Computed values

| Formula | Space group | Theory | Result |
|---|---|---|---|
| HfTi₂Rh₃ | P4/mmm | r²SCAN | average Bader volume per Hf atom 14.1 Å³; average Bader volume per Ti atom 9.3 Å³; average Bader volume per Rh atom 20.1 Å³ |
| Y₂Ga₄Al₃ | Cmce | r²SCAN | average Bader volume per Y atom 16.5 Å³; average Bader volume per Ga atom 24.8 Å³; average Bader volume per Al atom 12.9 Å³ |